Computed values

PBEsol predicts that a (11-20)-oriented RbNaPb2As2 surface (P3m1, #156) (8.5 Å thick) has an ionization potential of 3.33 eV.

r2SCAN+D3(BJ) predicts that a 2D sheet of ZrCl (P-3m1, #164) (layer number N = 1) has a cleavage energy of 0.33 J/m².

BEEF-vdW predicts that a (110)-oriented Ta2WMo surface (P4/mmm, #123) (9.1 Å thick) has a work function of 4.89 eV.

PBEsol gives a neutral Pd monovacancy (V_Pd) (site 3 of 5) in PtPd12Bi3 (P4/mmm, #123) (32 atoms per supercell) a density of states within about 0.4 eV of the Fermi level of 0.760 states/eV per atom.